formula & space group & system & method & result \\
\hline
Cd$_3$Pb$_3$Se$_2$Te$_4$ & Cm & - & optPBE-vdW & computed band gap 1.03 eV \\
AgBaCoH6 & F-43m & on the lattice of NaBaCoH6 & HSE06 hybrid DFT & computed band gap 4.28 eV \\
PbGeSeO$_6$ & P312 & at the lattice parameters of PbGeTeO$_6$ & DFT (PBEsol) & elastic constant C33 106.2 GPa; elastic constant C44 36.77 GPa; Poisson's ratio (Hill average) 0.258; longitudinal speed of sound in a polycrystal 4.946 km/s; transverse speed of sound in a polycrystal 2.826 km/s; elastic Debye temperature 390.6 K \\
CuMoO4 & C2/c & - & r²SCAN+rVV10 & largest spin moment on one atom 0.667 μB \\
Ti2SbBi & R-3m & - & SOGGA & volume 21.7 Å³/atom \\
TiMo$_6$ & Fmmm & - & PET-OMAD-S (machine-learned potential) & lowest optical phonon at the zone centre (negative if imaginary) 58.94 cm⁻¹ \\
Hg$_9$Li & Pmmm & at the lattice parameters of Ag$_9$Li & DFT (PBEsol) & bulk modulus 225 GPa \\
Pb$_4$SnSeTe$_4$ & I4/mmm & - & DFT-LDA & hole mass (harmonic mean over directions) 0.103 m_e \\
Pb2LaBiO6 & C2/m & - & r2SCAN meta-GGA & density 8.641 g/cm³; mean distance to the nearest neighbour 2.210 Å; lattice constant a 10.30 Å; lattice constant b 6.040 Å; lattice constant c 6.380 Å; β of the conventional cell 123.8 ° \\
Mo$_2$InGaO$_8$ & Imm2 & under 7.5 GPa & r2SCAN meta-GGA & lattice constant a 6.491 Å; lattice constant b 6.544 Å; lattice constant c 6.209 Å; density 6.352 g/cm³; mean distance to the nearest neighbour 1.944 Å; shortest distance from Mo to its first shell of neighbours 1.873 Å \\
Mg$_4$Zn$_2$S$_3$Te$_3$ & P3m1 & - & HSE06 hybrid DFT & volume 26.5 Å³/atom \\
Zr$_4$MoN$_5$ & R$\bar{3}$m & - & DFT (PBEsol) & volume 11.4 Å³/atom \\
CaPd$_2$SiP & I4mm & -1% uniaxial deformation along [100] & DFT (PBEsol) & computed band gap 0.00 eV \\
Cr$_3$AgSe$_8$ & C2/m & magnetic ordering: ferromagnetic & r2SCAN meta-GGA & net moment 0.31 μB/atom \\
Hg$_2$Cd$_4$S$_3$Se$_3$ & P3m1 & - & evGW0@r²SCAN & computed smallest direct gap 0.837 eV \\
Na6Si2O7 & P2/c & on the lattice of Ag6Si2O7 & AM05 & computed band gap 3.30 eV \\